Computed values

crystal  symmetry  theory  result
Ba2Ir2ZnSn3  Cm  r2SCAN  bulk resistivity times mean free path along the axis where the product is largest 50.3 ×10⁻¹⁶ Ω m²
BaSi3  P63/mmc  r2SCAN  bulk resistivity times mean free path along the axis where the product is largest 39.3 ×10⁻¹⁶ Ω m²
BaMg2In2  I4/mmm  r2SCAN  bulk resistivity times mean free path along the axis where the product is largest 19.9 ×10⁻¹⁶ Ω m²
MnRu6Si5  Cmmm  r2SCAN  bulk resistivity times mean free path along the axis where the product is largest 41.1 ×10⁻¹⁶ Ω m²
Cu2Au8Sn  C2/m  r2SCAN  bulk resistivity times mean free path along the axis where the product is largest 13.2 ×10⁻¹⁶ Ω m²
ScAg5Zn2  Amm2  r2SCAN  bulk resistivity times mean free path along the axis where the product is largest 14.0 ×10⁻¹⁶ Ω m²
Pt2CuZn5  I4/mmm  r2SCAN  bulk resistivity times mean free path along the axis where the product is largest 10.7 ×10⁻¹⁶ Ω m²
SrPt2SnSi  P4/nmm  r2SCAN  bulk resistivity times mean free path along the axis where the product is largest 38.9 ×10⁻¹⁶ Ω m²
MgNbCo2  P4/mmm  r2SCAN  bulk resistivity times mean free path along the axis where the product is largest 52.0 ×10⁻¹⁶ Ω m²
NbCrPt2  P4/mmm  r2SCAN  bulk resistivity times mean free path along the axis where the product is largest 10.8 ×10⁻¹⁶ Ω m²; degree of transport spin polarisation -34 %
Ca2MgIn6  P6/mmm  r2SCAN  bulk resistivity times mean free path along the axis where the product is largest 16.1 ×10⁻¹⁶ Ω m²
Mg6RhIn2  P-62m  r2SCAN  bulk resistivity times mean free path along the axis where the product is largest 19.8 ×10⁻¹⁶ Ω m²
Ag2Au5Al  Pbam  r2SCAN  bulk resistivity times mean free path along the axis where the product is largest 13.8 ×10⁻¹⁶ Ω m²
Zr4Cu3As8  P-4m2  r2SCAN  bulk resistivity times mean free path along the axis where the product is largest 114 ×10⁻¹⁶ Ω m²
La2CoIr3As4  P-4m2  r2SCAN  bulk resistivity times mean free path along the axis where the product is largest 35.3 ×10⁻¹⁶ Ω m²
Sr3Mg6In5  Immm  r2SCAN  bulk resistivity times mean free path along the axis where the product is largest 43.6 ×10⁻¹⁶ Ω m²
RbHg2F8  C2/m  r²SCAN+rVV10  bulk resistivity times mean free path along the axis where the product is largest 447 ×10⁻¹⁶ Ω m²; degree of transport spin polarisation 100 %
YbCuPb  P63/mmc  r2SCAN  bulk resistivity times mean free path along the axis where the product is largest 19.8 ×10⁻¹⁶ Ω m²
Y2ScPt7P3  I-4m2  r2SCAN  bulk resistivity times mean free path along the axis where the product is largest 65.5 ×10⁻¹⁶ Ω m²
Ru5PtAl6  Immm  r2SCAN  bulk resistivity times mean free path along the axis where the product is largest 11.6 ×10⁻¹⁶ Ω m²
ZrTa14Nb  Cmmm  r2SCAN  bulk resistivity times mean free path along the axis where the product is largest 7.37 ×10⁻¹⁶ Ω m²
Ca2Pt2Sn  Immm  r2SCAN  bulk resistivity times mean free path along the axis where the product is largest 44.7 ×10⁻¹⁶ Ω m²
Ba2SrSn2Sb4  C2/m  r²SCAN+rVV10  bulk resistivity times mean free path along the axis where the product is largest 152 ×10⁻¹⁶ Ω m²
Cu3GeF8  C222  r²SCAN+U  bulk resistivity times mean free path along the axis where the product is largest 555 ×10⁻¹⁶ Ω m²; degree of transport spin polarisation -100 %
TiV2Re3  P4/mmm  r2SCAN  bulk resistivity times mean free path along the axis where the product is largest 10.7 ×10⁻¹⁶ Ω m²
Ca2Pd3CuSn4  P-4m2  r2SCAN  bulk resistivity times mean free path along the axis where the product is largest 28.3 ×10⁻¹⁶ Ω m²
Y2Mg3Fe2  Cmmm  r2SCAN  bulk resistivity times mean free path along the axis where the product is largest 38.7 ×10⁻¹⁶ Ω m²
MgHfZnGa  Pmmm  r2SCAN  bulk resistivity times mean free path along the axis where the product is largest 19.6 ×10⁻¹⁶ Ω m²
PtSbP  P21/c  r2SCAN  bulk resistivity times mean free path along the axis where the product is largest 109 ×10⁻¹⁶ Ω m²
Lu2HfIr3  P4/mmm  r2SCAN  bulk resistivity times mean free path along the axis where the product is largest 30.4 ×10⁻¹⁶ Ω m²
Y4InSn3  Pmm2  r2SCAN  bulk resistivity times mean free path along the axis where the product is largest 55.7 ×10⁻¹⁶ Ω m²
YMg4Ag2  Cmmm  r2SCAN  bulk resistivity times mean free path along the axis where the product is largest 13.5 ×10⁻¹⁶ Ω m²